Simulation summary

crystal  symmetry  system  method  remark  result
gaseous MnO2F  -  name: fluorodioxomanganese  G0W0@ωB97X-D3(BJ)//ωB97X-D3(BJ)  not checked against measurements; a ground state's spin is unsure  IE of occupied level 13, numbered from the top with degenerate levels merged 16.3 eV; IE of occupied level 14, numbered from the top with degenerate levels merged 16.5 eV; IE of occupied level 15, numbered from the top with degenerate levels merged 16.9 eV; IE of occupied level 16, numbered from the top with degenerate levels merged 29.7 eV; IE of occupied level 17, numbered from the top with degenerate levels merged 30.4 eV; IE of occupied level 18, numbered from the top with degenerate levels merged 36.2 eV
α-quartz silicon(IV) oxide  P3_221  native O interstitial complexed with a P dopant on a Si site, total magnetic moment 0 μB for q = +1 and 1 μB for q = 0, metastable configuration at q = 0  DFT-HSE06  a lower electronic state was found; one vibration describes it poorly; such values missed their lab check  HR factor, q = +1, starting at the q = 0 geometry 71; energy of the effective phonon mode at charge +1, 1D configuration coordinate for the +1/0 transition 48 meV; energy of the effective phonon mode at charge 0, 1D configuration coordinate for the +1/0 transition 39 meV
supported Nb_2 cluster on bare GaAs(110)  -  most stable structure located, not reacted with the substrate  rev-vdW-DF2  the same calculation in r2SCAN+rVV10 missed its lab check; an atom lies within the surface; rests on an intact structure that is metastable against reacting with the surface  energy per atom to break the cluster up completely into isolated adatoms on the surface 0.53 eV; ΔE for detaching one adatom to infinite separation on the surface 1.06 eV; formation energy per atom relative to the bulk metal 1.86 eV
hydroxylated m-HfO2(001) with 7.6 bridging OH/nm²  -  band of the O-H stretch of hydrogen-bonded OH bonded to two Hf (the 2nd highest in wavenumber of 3 such; one mode per cell) at the reacting site before the step O-H* + (O)2HfCl2* → (O)3HfCl* + HCl (earlier: HfCl4 binds at O-H and loses Cl as HCl, then the grafted group loses Cl as HCl to another O-H; one surface proton had also moved), cell area 1.1 nm²  r2SCAN+rVV10  -  avg. bond length (stretching bonds) 0.986 Å; longitudinal interatomic force constant (Cartesian IFC) of the bond 38.2 eV/Å²; H···O hydrogen-bond length 1.88 Å
monoclinic zirconium oxide  -  Tc dopant on a Zr site, charge -1, spin 1, about C1 symmetry, nucleus: Zr with 7 O at 2.06 to 2.28 Å, 3.34 Å from the atom with the most spin  r2SCAN on HSE06 geometries  not checked against measurements  ⁹¹Zr nuclear quadrupole coupling constant (NQCC) -27.4 MHz
tetragonal titanium trialuminide  I4/mmm  vanadium dopant on an Al site, lowest-energy inequivalent site, rich limits bounded by the elemental phases or spontaneous vacancy formation, competing compounds not considered  DFT-r2SCAN  not checked against measurements  defect formation energy of dissolved V, Ti-rich chemical potentials, bulk V reference 0.17 eV; defect formation energy of dissolved V, Al-rich chemical potentials, bulk V reference 0.75 eV
amorphous In-Ga-Zn-O (In:Ga:Zn = 3:2:1)  -  O atom (bonded to 1 In, 1 Ga and 1 Zn at 1.82 to 2.06 Å), defect-free, melt-quenched sample 7  HSE06 on r2SCAN geometries  such values missed their lab check; a learned potential made the glass  electric quadrupole coupling constant C_Q of the O-17 nucleus 3.94 MHz
interstitial H in amorphous In-Ga-Zn oxide (In:Ga:Zn = 3:1:1)  -  168-atom sample no. 7, Fermi level at the conduction band minimum, against ½H2  DD-PBE0  a learned potential made the glass; the activation energy is too high, to judge by measurements  ΔE_f(min) + ΔE_m(long-range) for charge state +1 0.11 eV
HF* on Al/Cu-terminated θ-CuAl2(101)  -  -  optB88-vdW//rev-vdW-DF2  the same calculation in rev-vdW-DF2 missed its lab check on binding energies  harmonic-oscillator adsorption free energy at 10 Pa, 200 °C 0.67 eV; harmonic-oscillator adsorption free energy at 10 Pa, 300 °C 0.87 eV; harmonic-oscillator adsorption free energy at 10 Pa, 400 °C 1.06 eV
amorphous In-Ga-Zn-O (In:Ga:Zn = 1:2:1)  -  O atom (of a hydroxyl; neighbours Ga at 1.85 Å (which has 4 O), Zn at 2.10 Å (4 O), Zn at 2.23 Å (3 O); H at 1.017 Å; 1.02 Å from the defect) at interstitial H (charge -1; as a hydroxyl; nearest metals Ga at 2.2 Å, Zn at 2.4 Å, Zn at 2.5 Å, Ga at 2.5 Å and Zn at 2.6 Å)  HSE06 ΔSCF on r2SCAN geometries  a learned potential made the glass; metals trap two of the electrons, and in HSE06 such forms are almost never as stable as charge +1; includes a lasting rearrangement of the glass; without the cell's charged background, about 0.2 eV higher per unit of positive charge  O 1s chemical shift in binding energy, referenced to the average of all O sites in the defect-free film 0.68 eV
CH3O_ads → HCHO_ads + H_ads on aluminum-terminated NiAl(100)  -  -  optB88-vdW//rev-vdW-DF2  not checked against measurements  surface reaction energy ΔE, each adsorbate in its own cell -0.14 eV
pristine Ag(111)  -  ordered monolayer of the alcohol C8H18O (R-OH → RO* + ½ H2, R = octyl), 1-molecule cell, 4.63 molecules/nm²  rev-vdW-DF2  not checked against measurements  SAM formation energy per molecule vs the unfunctionalized surface and gas-phase precursor (negative if exothermic) -0.37 eV; monolayer formation energy per unit area from the uncoated surface and the gas (negative if favourable) -1.7 eV/nm²; work function of the bare surface 4.77 eV
Ba-for-Al substitution at the (11-20) 180° domain wall of wurtzite-structure AlN  -  armchair inversion domain boundary, charge state -1, one defect per 107 Å² of wall area  r2SCAN+rVV10  not checked against measurements; uncorrected for its images' field, which can attract the wall  abs(E_domain 1 − E_domain 2) of the defect 0.000 eV
bare TiN(100)  -  Al atom (bonded to H and 2 C, and to N of the surface) of intact adsorbed AlHMe2, coverage 0.86 per nm²  RPBE ΔSCF on r2SCAN+rVV10 geometries  its lab check passed, but had no case like this; its calibration, in a metal, may not carry over  Al 2p3/2 core-level binding energy relative to E_F (calibrated against one experimental peak) 73.56 eV
BN  F-43m  C on B's site next to a vacancy of B, charge 0, Cs symmetry, atom: the defect's C, with 4 N as neighbours  RPBE at r2SCAN's lattice  -  Einstein frequency along the stiffest axis (all other atoms fixed) 981 cm-1
gas-phase silyl group transfer between Ti(CH3)Cl3 and SiH2Cl2 producing Ti(SiHCl2)Cl3 and CH4  -  -  PW6B95-D3(BJ)//ωB97X-D3(BJ)  not checked against measurements  ΔH‡(298 K) relative to separated reactants on the singlet surface 102.8 kJ mol⁻¹
α-gallium mononitride  -  Zn dopant on a Ga site complexed with a F dopant on a N site, charge 0, spin 1/2, about C1 symmetry, nucleus: Ga with 3 N at 1.95 to 1.96 Å, with the most spin  r2SCAN on HSE06 geometries  this charge is never the stable one; the isotropic part lacks core polarization; in a test radical the isotropic part was over 25% off the all-electron value  isotropic hf interaction constant a of ⁶⁹Ga 2231 MHz; axial hyperfine coupling constant b of ⁶⁹Ga (with A∥ = a + 2b) 86.6 MHz
4H-SiC  P63mc  Cl on C's site next to Ga on Si's site, 4H polytype, charge -1, spin 1/2, on the hexagonal site of C and the hexagonal site of Si, about C1 symmetry  PBEsol on HSE06 geometries  -  net spin magnetization summed over all C sites 0.34 electrons; net spin magnetization summed over all Cl sites 0.02 electrons; net spin magnetization summed over all Ga sites 0.00 electrons; net spin magnetization summed over all Si sites 0.64 electrons
zinc-blende gallium monophosphide  -  Ga monovacancy complexed with a N dopant on a P site, charge -1, spin 1, about C3v symmetry, nucleus: Ga with 4 P at 2.36 to 2.37 Å, 4.6 Å from the atom with the most spin, mean of 6 alike  DD-PBE0 on HSE06 geometries  the isotropic part lacks core polarization  isotropic hf interaction constant a of ⁶⁹Ga -4.23 MHz; axial hyperfine coupling constant b of ⁶⁹Ga (with A∥ = a + 2b) -0.12 MHz
the gas-phase abstraction Ta(CH3)3Cl2 + OH → Ta(CH2)(CH3)2Cl2 + H2O  -  -  ωB97X-D3(BJ)  -  ΔS_rxn at 298 K and 1 bar 21.9 J/(mol K); change in zero-point energy on reaction -1.0 kJ mol⁻¹
α-Al2O3  R-3c  Si on Al's site next to Si on Al's site, charge -1, spin 1/2, about C3 symmetry, nucleus: Si with 3 O at 1.79 Å and 1 Si at 2.15 Å, part of the defect and with the most spin  PBEsol on HSE06 geometries  this charge is never the stable one; the isotropic part lacks core polarization  Fermi-contact hyperfine coupling a for silicon-29 -1244 MHz; axial spin-dipolar term b of the ²⁹Si A-tensor (A∥ = a_iso + 2b) -53.7 MHz
amorphous InGaZnO4  -  Zn atom (bonded to 4 O; 2.44 Å from the defect) at interstitial H (charge -1; as H on metal; nearest metals In at 1.8 Å, In at 2.2 Å, Zn at 2.4 Å, Ga at 3.1 Å and Ga at 3.3 Å)  DFT-r2SCAN  not checked against measurements; a learned potential made the glass; usually not the lowest form at this charge; includes a lasting rearrangement of the glass; without the cell's charged background, about 0.2 eV higher per unit of positive charge; with the core hole its sign may differ  initial-state ΔBE(Zn 1s) vs. the Zn mean in the defect-free film 0.06 eV; Zn 1s binding energy shift without final-state effects, relative to the same atom in the absence of the defect 0.05 eV
zinc on the aluminum site near the interface of a-Al2O3 on a-In3GaZn2O8  -  a-Al2O3 side, 5.2 Å from interface 1, site with 5 O nearest neighbors  DFT-HSE06  one site in one model; shallow levels aren't counted  lowest-formation-energy charge state with the Fermi level at the valence band edge of amorphous In3GaZn2O8 0.00 e; charge state of lowest formation energy at the conduction band minimum of amorphous In3GaZn2O8 -1 e
magnesium aluminium oxide spinel  -  Sc dopant on an Al site, μ_i = μ_i(pure element) for every species  r2SCAN with HSE06 band edges  not checked against measurements  defect formation energy at mid-gap -0.57 eV; thermodynamically stable charge state at E_F = E_VBM + E_g/2 0.00 e
Ni2Si  Pnma  Li migration by the vacancy mechanism, on Ni's site, paired with a vacancy of Ni, axes b < a < c  DFT-r2SCAN  -  QTAIM (Bader) net atomic charge of Li at the saddle point 0.82 e; Li magnetic moment at the saddle point 0 Bohr magnetons; relaxation volume at the saddle point 0.3 Å³; shortest Li-Si interatomic distance at the saddle point 2.36 Å; shortest Li-Ni interatomic distance at the saddle point 2.48 Å
an adlayer of atomic Si on Ir(100)  -  1.19 nm² cell  RPBE//rev-vdW-DF2  lies above a mixture of thinner and denser layers in rev-vdW-DF2  mean formation energy per adsorbate at 8.4 per nm², against SiH4(g) and H2(g) -1.54 eV
amorphous In-Ga-Zn-O (In:Ga:Zn = 1:1:2)  -  O atom (bonded to 1 In and 3 Zn; 3.11 Å from the defect) at interstitial H (charge -1; as H on metal; nearest metals Zn at 1.6 Å, Zn at 1.9 Å, Ga at 2.5 Å, Zn at 2.6 Å and Ga at 3.0 Å)  LAK on r2SCAN geometries  such values missed their lab check; a learned potential made the glass; usually not the lowest form at this charge  electric quadrupole coupling constant C_Q of the O-17 nucleus 2.91 MHz
polar orthorhombic (Pca21) Hf0.5Zr0.5O2 with Mg on 3.12% of the cation sites and Ta on 6.25% of the cation sites  -  zero stress, single Zr15Hf14Ta2MgO64 SQS cell, homogeneous polarization switching with polar and spacer layers interchanged  r2SCAN+rVV10  this method missed its lab check; another path to the same state is lower; real films switch at far lower fields  E_c (intrinsic, max. path slope, forward) 14.9 MV/cm; intrinsic E_c from the steepest slope of the path (backward) 13.5 MV/cm
the aqueous cleavage of the Ge-O bond of Ge(OH)F2-OSiH3 (a cluster model of SiGe's oxide) by acid hydrolysis with H3O⁺  -  3 further explicit waters, etchant at 1 mol/L, associative path  B3LYP-D4/C-PCM  this method missed its lab check; probably too high, as the hydronium must stay beside the bond  free energy rise between the two structures that determine the ωB97M-V barrier (25 °C) 47.0 kJ mol⁻¹
bare tetragonal SrTiO3(001), SrO-ended  -  ordered monolayer of the phosphonic acid C8H19O3P (R-PO(OH)2 → RPO3H* + H*, R = octyl, H* on a surface anion), 1-molecule cell, 3.3 molecules/nm²  optB88-vdW on rev-vdW-DF2 geometries  not checked against measurements  SAM formation energy per molecule vs the unfunctionalized surface and gas-phase precursor (negative if exothermic) -3.89 eV
Al2SiO5 (amorphous)  -  reaction Si-O + H2 → Si-H + H-O of one molecule with one Si-O bond, one typical bond, r(Si–O) = 1.62 Å, CN(attacked Si) = 5 O, CN(leaving O) = 1 Si + 2 Al, θ at O = 93°, 132° relative to the bond  r2SCAN on r2SCAN+rVV10 geometries  the same calculation in r2SCAN+rVV10 missed its lab check on reaction energies; a learned potential made the glass; other bonds change too; the search is unsure in glasses with a metal; the attacked bond doesn't fully break  energy change on reaction, starting from the free gas and the gas-free glass (negative when favoured) 1.74 eV
cubic ordered Ga0.75Al0.25P  P-43m  Ti dopant on an Al site, ordered alloy  DFT-HSE06  this method missed its lab check  most positive stable charge 1 e; lowest stable charge state -1 e